r2SCAN meta-GGA run on YGa2/GaSb(001) metal-semiconductor junction finished: interface energy E_int = 0.38 J/m2
r2SCAN meta-GGA run on PtGa2/CdSe(0001) metal-semiconductor junction finished: interface energy E_int = 0.38 J/m2
r2SCAN meta-GGA run on crystalline Zr3MoC4 on amorphous HfO2 with 2 O/nm² between them (remark: a learned potential made the glass; this method failed its lab check) finished: EWF = 3.631 eV
HSE06 hybrid DFT run on Cl in an interfacial interstitial site of the Ge-on-Si0.25Ge0.75(001) heterostructure, 1.59×10¹⁴ per cm² (remark: another sort of site lies lower; the alloy is an ordered stand-in) finished: energy of an interstitial in bulk Si0.25Ge0.75 relative to the main interface site = 0.03 eV, energy difference, interfacial interstitial minus principal interface site = 0.00 eV, interstitial site energy in the bulk-like region of Ge, referenced to the main interfacial site = 0.18 eV
HSE06 + SOC run on interface of AlAs0.5625Sb0.4375 with In0.5625Ga0.4375As grown on InP(001) finished: barrier height for electrons going from AlAs0.5625Sb0.4375 to In0.5625Ga0.4375As = -0.847 eV, barrier height for holes going from AlAs0.5625Sb0.4375 to In0.5625Ga0.4375As = -0.105 eV, computed E_g(AlAs0.5625Sb0.4375) = 1.553 eV, computed E_g(In0.5625Ga0.4375As) = 0.601 eV
r²SCAN with HSE06 band edges run on LaRh2/GaN(0001) metal-semiconductor junction (remark: this method failed its lab check) finished: Schottky barrier to the conduction band = 1.34 eV, Schottky barrier to the valence band = 1.82 eV
r2SCAN meta-GGA run on Ru/β-Ga2O3(100) metal-semiconductor junction finished: interface energy E_int = 3.18 J/m2
r²SCAN+rVV10 run on Pnma SrH2(011) on Fm-3m PbS(100) finished: work per unit area to separate the interface into two free surfaces = 0.63 J/m2, shortest nearest-neighbor distance across the interface = 2.27 Å, interfacial dipole energy = -0.64 eV